Calculated properties

| formula | symmetry | case | functional | remark | result |
|---|---|---|---|---|---|
| theta-tantalum nitride | - | (11-20) surface plane, d_slab = 4.4 Å | PBE | - | density of states within about 0.2 eV of the Fermi level 1.101 states/eV per atom |
| tetragonal PdNiAu2 | P4/mmm, no. 123 | (1 1 0) surface plane, d_slab = 6.2 Å | RPBE | - | work function 4.8 eV |
| cubic Ba2ZrTiO6 | Fm-3m, no. 225 | - | LDA | - | lattice constant a 8.104 Å |
| monoclinic In4AlP4As | Cm, no. 8 | neutral As(i), pure-element reservoirs, 30-atom supercell | LAK | doubtful: it includes the strain energy of another functional's geometry | formation energy 3.0 eV |
| RuP | - | (100) film, about 8 Å thick | PBE | - | work function 4.9 eV |
| rhombohedral SnSb2Te4 | R-3m, no. 166 | ultrathin sheet, 2L | LDA | - | electron affinity 4.5 eV |
| glaserite K3NaS2O8 | - | - | PBE+D3(BJ) | doubtful: it includes the strain energy of another functional's geometry | formation energy -2.0 eV/atom |
| monoclinic Cd2SeS | Cm, no. 8 | - | PBEsol | - | bulk modulus 56 GPa |
| rhombohedral PtPd2Bi3 | R-3c, no. 167 | - | PET-OMAD-S (machine-learned potential) | - | volume 22 Å³/atom |
| cubic niobium | Im-3m, no. 229 | neutral V(Nb), periodic cell with 32 atoms | r2SCAN+SOC | - | density of states within about 0.4 eV of the Fermi level 1.191 states/eV per atom |
| trigonal WMo3Se4Te4 | P3m1, no. 156 | I(Te) (site 1 of 4), 1-in-12 replacement | PBE+D3(BJ) | - | lattice constant a 3.382 Å; lattice constant c 26.49 Å; mean distance from the doped site to its 3 nearest neighbours 2.740 Å; change in volume per atom -0.028 % |
| tetragonal Al2ClF5 | I4/mmm, no. 139 | - | r2SCAN | - | electron effective mass 0.50 m_e |
| hexagonal Ni3Zn2O8 | P6_3mc, no. 186 | - | r2SCAN | - | lattice constant a 5.676 Å; lattice constant c 9.068 Å |
| orthorhombic TaNb3N4 | Imm2, no. 44 | (1 0 0) surface plane, d_slab = 4.4 Å | LDA | - | density of states within about 0.2 eV of the Fermi level 0.799 states/eV per atom |
| tungsten | - | (110)-oriented film, ≈11-Å-thick layer | WC | - | work function 4.9 eV |
| NiCu3 | Pmmm | (110) surface, 8.2 Å film | PBEsol | doubtful | density of states within about 0.2 eV of the Fermi level 0.608 states/eV per atom |